Calculated properties

r2SCAN predicts that F on O's site next to N on O's site in monoclinic ZrO2 (P21/c) (remark: F_O–N_O(+5) may not be converged) has a metastable (4+/5+) transition level above the valence band of 0.68 eV. r2SCAN gives the (011) surface of BaSrTa2O7 (Immm) (ending in half a plane of Sr over 2 O, from the bulk band edges) an electron affinity χ of 3.3 eV. r2SCAN with HSE06 band edges predicts that a S-on-F substitution (SF) in CsSi(P<sub>2</sub>O<sub>7</sub>)F (P2<sub>1</sub>, No. 4) (remark: further charges may be stable) has a full width at half maximum of the emission band at room temperature for hole capture at charge -1 of 0.68 eV. r2SCAN predicts that the H-vacancy pair (H<sub>i</sub>–V<sub>Hf</sub>) in monoclinic hafnium(IV) oxide (remark: the host may rearrange around v_Hf–H_i(0)) has an acceptor ionization energy (-/0) of 0.95 eV. r2SCAN predicts that YbAg<sub>2</sub>(001) surface (I4/mmm, No. 139) (Ag termination above Yb) has a vacuum work function of 4.1 eV. r2SCAN+rVV10 with HSE06 band edges predicts that the Mg vacancy (VMg) in ordered Mg<sub>0.5</sub>Hg<sub>0.5</sub>Se (P-4m2, No. 115) (remark: further charges may be stable) has a number of unpaired spins in charge state +2 of 0.00, a number of unpaired spins in charge state 0 of 0.00, a number of unpaired spins in charge state -1 of 1 and a number of unpaired spins in charge state -2 of 0.00. CCSD(T) embedded in RPA+ predicts that P interstitial migration in boron monoarsenide (zinc-blende, q = -1) (remark: HSE06's own value at that k-point differs by 0.33 eV from that with the cell's usual sampling, so the defect's levels disperse or its state differs; The region's orbitals weren't clearly set apart from the rest in both structures, so the two regions may not be alike; this method missed its lab check) has a ΔE<sub>m</sub> for three-dimensional migration of 1.61 eV. r2SCAN+U gives vanadium(IV) oxyfluoride(010) surface (P1, No. 1) (F termination above F and V<sub>2</sub>OF, from the bulk band edges) an ionization potential of 7.2 eV. r2SCAN predicts that the Ca-Be pair (CaAl–BeAl) in 2H-aluminium nitride (remark: the host may rearrange around Be_Al–Ca_Al(+1)) has a (0/+) donor level above the valence band of -0.06 eV. HSE06 predicts that a randomly mixed alloy of BeTe<sub>1−x</sub>Se<sub>x</sub> (x = 0.369) (F-43m, No. 216) has a calculated bandgap of 2.8 eV. r2SCAN predicts that the Na-B pair (Na<sub>i</sub>–B<sub>Si</sub>) in quartz (silicon(IV) oxide) (P3<sub>2</sub>21, No. 154) (remark: the host may rearrange around B_Si–Na_i(-2); some electrons of B_Si–Na_i(-2) may be the host's own; the host may rearrange around Na_i(-1)) has a binding energy E<sub>b</sub> ((B<sub>Si</sub>-Na<sub>i</sub>)<sup>2-</sup> from B<sub>Si</sub><sup>-</sup> + Na<sub>i</sub><sup>-</sup>, positive = bound) of 0.01 eV. r2SCAN predicts that Ba<sub>2</sub>Cu(PO<sub>4</sub>)<sub>2</sub>(001) surface (C2/m, No. 12) (O termination above O and Ba) has a site-projected magnetic moment of the outermost Cu atoms of 0.68 μB. r2SCAN+rVV10 predicts that SbS<sub>2</sub> (C2/m, No. 12) has an area-normalized exfoliation energy of 22.1 meV Å⁻², an energy per atom required to isolate a layer from the bulk of 110 meV/atom and an IE (monolayer) of 5.57 eV. r2SCAN with HSE06 band edges gives the O vacancy (VO) in rubidium lanthanum tungstate (C2/m, No. 12) (4i Wyckoff site with reduced coordinates (0.49, 0, 0.65)) a number of unpaired spins in charge state +2 of 0.00, a number of unpaired spins in charge state +1 of 1, a number of unpaired spins in charge state 0 of 0.00, a number of unpaired spins in charge state -1 of 1 and a number of unpaired spins in charge state -2 of 0.00. r2SCAN with HSE06 band edges gives Sb on Si's site in Fe2TiSi (Fm-3m) a (0/+) donor level above the valence band of 1.92 eV and a donor ionization energy (0/+) of 0.01 eV. HSE06 gives the (010) surface of Mg(ClO4)2 (P21/c) (ending in O over Cl and O, from the bulk band edges) an electron affinity χ of 3.0 eV.